DFT results

Q: What does DFT (r2SCAN) give for ZrRu6Ga5 (space group Cmmm)?
A: The single-crystal elastic constant C11 is 345 GPa, the single-crystal elastic constant C12 is 137 GPa, the single-crystal elastic constant C13 is 158 GPa, the single-crystal elastic constant C22 is 358 GPa, the single-crystal elastic constant C23 is 159 GPa and the single-crystal elastic constant C33 is 333 GPa.